Computed values

When the (10-10) facet of CaMg5As4 (P-3m1, No. 164) (outermost layer a half-occupied layer of CaMg, subsurface Mg2As2) is calculated with r2SCAN meta-GGA, the surface LUMO depth below the bulk conduction band minimum is 0.24 eV and the mean in-plane tensile surface stress is -0.8 N/m.
We ran r2SCAN meta-GGA on the (101) facet of CaAuGa6 (P4/mmm, No. 123) (outermost layer Ga, subsurface Ga and Ga and, on the other side, outermost layer Ca, subsurface Ga) and found that its surface energy averaged over both terminations is 0.79 J m⁻² and its mean tensile surface stress averaged over in-plane directions is 1.3 N/m.
When a F atom occupying a S lattice site in CaY2S4 (Pnma, No. 62) (site 4c at 0.03 0.25 0.88, in the growth that favours it most) is calculated with r²SCAN with HSE06 band edges (remark: further charges may be stable), the charge-state +1 formation energy (E_F at the VB maximum) is -1.33 eV and the charge-state 0 formation energy (E_F at the VB maximum) is 1.10 eV.
When a vacancy on the Bi sublattice in Ba2Bi2O5 (P21/c, No. 14) is calculated with r²SCAN with HSE06 band edges, the (3+/2+) triple donor level above the valence band is 0.26 eV, the (3+/2+) triple donor level below the conduction band is 2.68 eV, the (2+/+) double donor level above the valence band is 0.54 eV, the (2+/+) double donor level below the conduction band is 2.40 eV, the (+/0) donor level above the valence band is 0.62 eV and the (+/0) donor level below the conduction band is 2.31 eV.
When a N interstitial in Mg4TiN4 (P-1, No. 2) is calculated with HSE06 hybrid DFT (remark: further charges may be stable), the (0/-) acceptor level above the valence band is 1.93 eV and the (0/-) acceptor level below the conduction band is 0.85 eV.
We ran r2SCAN meta-GGA on the (001) surface of LiSm2OsO6 (P21/c) (ending in half a plane of Sm2O2 over 2 O, LiOs, 2 O, Sm2O2 and 2 O, from the bulk band edges) (remark: 4f levels left out) and found that its conduction band minimum below the vacuum level is 1.82 eV.
When a Li atom occupying a Mg lattice site in Mg4TeSe2S (P-4m2, No. 115) (site 2g at 0 0.5 0.15, in the growth that favours it most) is calculated with r²SCAN+rVV10 with HSE06 band edges (remark: further charges may be stable), the charge-state 0 formation energy (E_F at the VB maximum) is 0.66 eV and the charge-state -1 formation energy (E_F at the VB maximum) is 1.76 eV.
When a Cu interstitial in copper vanadium selenide (P-43m, No. 215) (in the growth that favours it most) is calculated with r²SCAN with HSE06 band edges, the charge-state +1 formation energy (E_F at the VB maximum) is -0.01 eV, the charge-state 0 formation energy (E_F at the VB maximum) is 1.08 eV and the charge-state -1 formation energy (E_F at the VB maximum) is 2.45 eV.